Compound  Space group  System  Functional  Remark  Result  experiment
cubic LiMgPdSn  F-43m, no. 216  r2SCAN lattice parameters and atomic positions  r2SCAN + spin-orbit coupling + Boltzmann transport with a constant relaxation time  the same calculation in r2SCAN missed its lab check on Hall coefficients for a constant mean free path  ordinary R_H (295 K, B → 0) 2.05 ×10⁻¹⁰ m³/C  -
Ir(cyclo[CCHCHCHCH]) adsorbed on Al/Ir-terminated IrAl(110)  -  -  RPBE//rev-vdW-DF2  the same calculation in rev-vdW-DF2 missed its lab check  formation energy relative to Ir(s), CH4(g) and H2(g) 7.44 eV  -
glassy AlOF  -  reaction Al* + 3 F* + SiH4(g) → Al vacancy + AlHF2(g) + SiH3F(g) at a top Al atom (originally bonded to 4 F and 2 O), for a reconstructed variant of the surface, lateral cell area 1.39 nm²  RPBE//r2SCAN+rVV10  r2SCAN+rVV10 missed its lab check on which materials etch; one site of one small amorphous model  overall energy of reaction per atom etched 3.50 eV  -
gas-phase reaction Al(CH3CH(CH2)CH3)2(EtCp) → AlH(CH3CH(CH2)CH3)(EtCp) + CH3C(CH2)CH3  -  -  r2SCAN+rVV10//PBE0-D3(BJ)  the same calculation in ωB97M-V missed its lab check on main-group barriers  one-step enthalpy of activation, 298 K 119.0 kJ mol⁻¹  -
Sr-site-substituted SrTiO3 in the perovskite structure (3 Ba per 4 f.u.)  -  lowest arrangement found, (110) film at -2% biaxial strain, space group Pmm2, pseudocubic axes a ≤ b, single domain at 0 K and fixed strain  DFT-LDA  the same calculation in r2SCAN+rVV10 missed its lab check; for one orientation of the dopants; the cell is polar, so this may be a frozen ferroelectric's response; omits the quantum motion that keeps real SrTiO3 non-polar  isotropic average of the static dielectric tensor 101; static dielectric constant perpendicular to the film 87.9; static κ along the a axis 94.7; ε_b(0) 94.7; static ε_r along c 113  -
wurtzite ZnO  -  (0001) film at +3% biaxial strain  GGA-PBEsol  the same calculation in r2SCAN+rVV10 missed its lab check  ε_xx^∞ (x ⊥ c) 5.36; high-frequency dielectric constant parallel to the c axis 5.27  -
β-silicon nitride  -  (H_i + Ge_Si) complex, charge +1, atom: Si with 4 N at 1.70 to 1.81 Å, 2.2 Å from the defect  r²SCAN  -  ground-state partial charge on silicon from Bader analysis 3.10 e; Si Bader charge variation ΔQ with respect to the perfect lattice -0.01 e  -
1H-NbS2 monolayer, free-standing, with one top-side S point vacancy and one Rh atom  -  adsorbed from above, 47-atom sheet supercell  rev-vdW-DF2  -  WF, atom side 6.07 eV  -
HF adsorbed on O-precovered Mo(110) with 6.2 O atoms per nm²  -  in-plane cell area 1.12 nm²  RPBE//rev-vdW-DF2  the same calculation in rev-vdW-DF2 missed its lab check on clean surfaces  surface binding energy of the adsorbate, E_b (negative if bound) -0.04 eV; shift in adsorption energy vs. the clean surface (positive if weaker) 0.01 eV  -
tetragonal ditantalum silicide (Ta2Si)  I4/mcm, no. 140  -  r²SCAN  -  unit-cell parameter a 6.166 Å; cell parameter along the c axis 5.051 Å  a = 6.157 Å (tetragonal)
amorphous In-Ga-Zn oxide (In:Ga:Zn = 1:3:6)  -  O atom (bonded to 1 In, 1 Ga and 1 Zn at 1.84 to 2.05 Å), defect-free, quenched sample 2  r2SCAN with semicore states  such values missed their lab check; a learned potential made the glass  oxygen-17 quadrupolar coupling C_Q 5.46 MHz  -
CoSi2  -  (153) surface, fluorite structure, unreconstructed, terrace ending in a whole Si-Co-Si layer, vicinal to (111), second lowest-energy edge termination in PBEsol at midway chemical potentials, whose least coordinated atom is Si with 5 neighbours, stoichiometric  RPBE on rescaled PBEsol geometries  not checked against measurements  work function 4.79 eV  -